Mg4As3 (I-43d), neutral arsenic-site vacancy (V_As), supercell of 56 atoms, under magnesium-rich conditions by hybrid DFT (HSE06) (remark: doubtful: it includes the strain energy of another functional's geometry) → E_form -2.12 eV
Ta3Te2Se4 (Cm) by DFT (LDA) → DOS within ~0.4 eV of E_F 0.387 states/eV per atom
Y4GeBiSe2 (P2/m), Sn substituting for Bi, 1 in 4 by hybrid DFT (HSE06) → energy of substitution 0.43 eV
Zn3MoN4 (Pmn21), O substituting for N (site 2 of 3), 1 in 16 by mBJ → calculated widest DOS gap near the Fermi level E_F 2.204 eV, calculated energy gap between occupied and unoccupied states 0.388 eV
Pd2Ag2Al (I4/mmm), (110) surface, t_film = 8.2 Å by DFT-PBEsol → work function φ 4.58 eV
YRh2Ga2 (Cmme) by HSE03 → DOS within ~0.4 eV of E_F 0.421 states/eV per atom
Y2Fe3Al (P63/mmc), neutral Al vacancy, 36-atom cell, from the pure elements by DFT-PBEsol → E_form 2.97 eV
ZrNb2Mo (P4/mmm), (110) surface, t_film = 6.8 Å by DFT (r2SCAN) → work function φ 4.43 eV
ThSi2-type YSi2, rhodium replacing silicon (Rh_Si), site fraction 1/20 by DFT (r2SCAN) → cell parameter a 4.070 Å, cell parameter along the c axis 13.87 Å, ⟨d_NN⟩ (dopant site, 3-fold coordination) 2.263 Å, relative change in volume per atom -0.024 %
Cs2Ge3Te5 (C2/m), (010) surface, t_film = 6.5 Å by DFT (LDA) → work function φ 4.30 eV
Li2O (P42/mnm) by optB88-vdW → calculated direct gap E_g,dir 3.490 eV
HgBiAs (R3m) by PET-OMAD-S (machine-learned potential) → atomic volume 27.3 A^3/atom
Rb2ZrCl4Br2 (I4/m), (101) surface, t_film = 6.0 Å by DFT (LDA) → E_vac − E_VBM 6.91 eV
ScNiAl4 (P21/m), (110) surface, t_film = 7.6 Å by hybrid DFT (HSE06) → DOS within ~0.2 eV of E_F 0.417 states/eV per atom
TlNiGaF6 (P312), neutral O interstitial, 27-atom cell by PBEsol+DMFT → largest long-lived d-shell local moment in the paramagnetic state 1.934 μ_B, largest instantaneous d-shell magnetic moment 1.950 μ_B
Mg2Zn3S4Te (R3m), (11-20) surface, t_film = 7.9 Å by r2SCAN+rVV10 → CBM depth below vacuum 3.32 eV
HgS (Pmn21), cadmium replacing mercury (Cd_Hg) (4-fold site), site fraction 1/12 by r2SCAN+D3(BJ) → energy of substitution -1.05 eV
Mg2GaGe (P21/m), (010) surface, 4.0 Å film by hybrid DFT (HSE06) → calculated band gap 0.19 eV
ordered K0.25Li1.75O (P-43m) by DFT-PBEsol → ⟨ε_∞⟩ 3.148, static refractive index n(0) averaged over directions 1.774, optical anisotropy Δn (n_e − n_o) 0.000
Cu8Sn (I4/mmm) by WC (remark: doubtful) → DOS within ~0.2 eV of E_F 0.263 states/eV per atom
Sn3AsTe2 (I4/mmm), (110) surface, 6.1 Å film by DFT-PBEsol → surface energy σ 0.21 J/m²
MgCu2SiS3Se (Cm), tellurium replacing sulfur (Te_S) (site 2 of 2), site fraction 1/12 by DFT-PBEsol → energy of substitution 1.35 eV
Sr2InSn (P21/m), calcium replacing strontium (Ca_Sr) (next to 4 In and 3 Sn), site fraction 1/16 by hybrid DFT (HSE06) → DOS within ~0.4 eV of E_F 0.418 states/eV per atom
Hf3ZrTiSe10, antimony replacing selenium (Sb_Se) (site 2 of 10) in a sheet, site fraction 1/20 by DFT (r2SCAN) → cell parameter a 3.735 Å, b 16.28 Å, out-of-plane distance between the outermost atoms 3.453 Å, ⟨d_NN⟩ (dopant site, 3-fold coordination) 2.905 Å, areal strain based on area per atom -0.484 %
ZrHgS2 (R-3m), (11-20) surface, t_film = 3.6 Å by hybrid DFT (HSE06) → CBM depth below vacuum 4.36 eV
NaTlO2 (I41/amd) by r2SCAN+rVV10 → E_f -1.25 eV/atom
Mg3Cu2Zn2P4 (P-3m1), neutral antisite copper on the zinc sublattice (Cu_Zn), 33-atom supercell by DFT (r2SCAN) → mean radial displacement of the defect's first coordination shell (positive outward) -0.037 Å, greatest distance moved by any host atom 0.648 Å
Bi2SbTe (R-3m) by DFT-PBEsol (remark: without LO-TO splitting) → top zone-centre optical mode 118 1/cm
Hg6SeTe5 (P2), neutral antisite tellurium on the mercury sublattice (Te_Hg) (site 2 of 4), 24-site supercell, all Δμ = 0 relative to the elemental phases by LAK (remark: doubtful: it includes the strain energy of another functional's geometry) → E_form 1.46 eV
MnPt2Sn4 (R-3m) by hybrid DFT (HSE06) → DOS within ~0.4 eV of E_F 0.283 states/eV per atom, electron spin polarization in an energy window around E_F 7.70 %, maximum local spin moment 4.306 μ_B
Ba3FeC4 (P-1) by DFT-PBEsol → DOS within ~0.4 eV of E_F 0.515 states/eV per atom, electron spin polarization in an energy window around E_F -38.53 %, maximum local spin moment 1.292 μ_B
Ba3Mg2As4 (C2/m), (010) surface, 4.5 Å film by DFT (r2SCAN) → E_vac − E_VBM 2.70 eV